Compound	Method	Remark	E_a,fwd (from the adjacent pre-TS minimum) [eV]	Reverse activation energy relative to the adjacent product-side local minimum [eV]
CHCHCCHCCH* + O* → CHCCHCCHC* + OH* on Rh(100)	non-spin-polarized r2SCAN+rVV10//rev-vdW-DF2 in VASP	the same calculation in rev-vdW-DF2 missed its lab check; these minima needn't be the lowest	0.687	0.466
reaction Mo(N(CH3)2)(NH2)* → Mo(N(CH3)2)(NH)* + H* on β-Mo2N(001)	non-spin-polarized r2SCAN+rVV10//rev-vdW-DF2 in VASP	the same calculation in rev-vdW-DF2 missed its lab check; these minima needn't be the lowest	1.169	1.262